Formula	Space group	Functional	Remark	Magnetic moment [μB per atom]
Cu5Fe3Cr2S10	P1	hybrid DFT (HSE06)	-	0.0
Rb3OI	Pm-3m	r2SCAN+rVV10	-	0.0
LiCrVF6	P-31c	DFT (r2SCAN)	-	0.7
β-Fe2O(PO4)	I41/amd	DFT-PBE	-	0.0
CuFeS2	R3m	DFT (r2SCAN)	-	0.0
2H-LiNbSe2	P63/mmc	vdW-DF-cx	-	0.0
Gd3MoO6	R-3	DFT-PBE	-	1.8
Ba4TiSnO8	Cmmm	DFT (r2SCAN)	-	0.0
NdRe2Si2	I4/mmm	DFT (r2SCAN)	4f moments left out	0.0
Ag2AlBS4	P222_1	DFT (r2SCAN)	-	0.0
NaTlO2	R-3m	r2SCANh	-	0.0
AgBr	P42/mmc	hybrid DFT (HSE06)	-	0.0
Ag6O(AsO4)2	I4/mmm	DFT (r2SCAN)	-	0.1
CuAuI4	C2/c	hybrid DFT (HSE06)	-	0.0
half-Heusler ZrCoSb	F-43m	DFT (r2SCAN)	-	0.0
RbRuO3	R-3	r2SCAN+rVV10	-	0.0
RbKMnFe4O9	Cmcm	r2SCAN+U	-	0.0
ZrNi2	Fd-3m	DFT (r2SCAN)	-	0.0
Ti5FeGe2	Cmcm	DFT-PBEsol	-	0.0
NaAgBr2	P4/mmm	DFT (r2SCAN)	-	0.0
LuAlSe3	P2_1/m	r2SCAN+rVV10	-	0.0
LuPaSe4	P2/c	r2SCAN+rVV10	-	0.0
VFe6Ge6	P6/mmm	DFT-PBE	-	0.0
TlAuF4	I4/mcm	DFT (r2SCAN)	-	0.0